Calculations on a C vacancy in a stack of monoclinic HfO2(001) between TaC(001) electrodes (interface 1, first electrode layer from the oxide, 1 hafnium and 5 tantalum neighbours, N = 7.5×10¹³ cm⁻²) with r²SCAN (remark: one site in one model) yield a shortest cross-vacancy distance d_Hf–Ta of 3.07 Å.